{"compound": "CaLa₂Ru₆P₆", "space_group": "Immm, #71", "method": "isotropic Eliashberg theory in r2SCAN", "isotropic Eliashberg T_c [K]": 1.7}
{"compound": "Zr₃NbC", "space_group": "C2/m, #12", "method": "isotropic Eliashberg theory in r2SCAN", "isotropic Eliashberg T_c [K]": 0.7}
{"compound": "Zr₂Nb₂C₃", "space_group": "R3̄m, #166", "system": "spin-orbit: if heavy", "method": "isotropic Eliashberg theory in r2SCAN", "isotropic Eliashberg T_c [K]": 0.0}
{"compound": "TiNb₂C₂", "space_group": "R3̄m, #166", "system": "spin-orbit: if heavy", "method": "isotropic Eliashberg theory in r2SCAN", "isotropic Eliashberg T_c [K]": 0.0}
{"compound": "BaPtGa", "space_group": "P2₁3, #198", "method": "isotropic Eliashberg theory in r2SCAN", "isotropic Eliashberg T_c [K]": 1.0}
{"compound": "Ti₂Pd₃", "space_group": "Cmcm, #63", "method": "isotropic Eliashberg theory in r2SCAN", "isotropic Eliashberg T_c [K]": 0.2}
{"compound": "BaAg₃Al₅", "space_group": "Cmcm, #63", "method": "isotropic Eliashberg theory in r2SCAN", "isotropic Eliashberg T_c [K]": 0.7}
{"compound": "Li₅CuAl₂", "space_group": "Pbam, #55", "method": "isotropic Eliashberg theory in r2SCAN", "isotropic Eliashberg T_c [K]": 1.1}
{"compound": "Y₂PS", "space_group": "R3̄m, #166", "system": "spin-orbit: if heavy", "method": "isotropic Eliashberg theory in r2SCAN", "isotropic Eliashberg T_c [K]": 0.0}
{"compound": "Ti₂TcIn", "space_group": "P4/mmm, #123", "method": "isotropic Eliashberg theory in r2SCAN", "isotropic Eliashberg T_c [K]": 0.0}